r²SCAN+rVV10 run on borophosphosilicate glass (Si28B6P4O75, B:P:Si = 3:2:14), reaction P-O + H2S → P-SH + H-O of one molecule with one P-O bond, product structure for a typical bond of length 1.57 Å, where the P under attack has 4 O neighbors and the departing O has 1 P and 1 Si, at 123° to the bond (remark: the glass is a bond-switching model) finished: net atomic charge on the attacked P (Bader) = 3.31 e, leaving O Bader charge = -1.47 e, q_Bader(S of the molecule) = -0.36 e, Bader charge on the transferred H atom = 0.67 e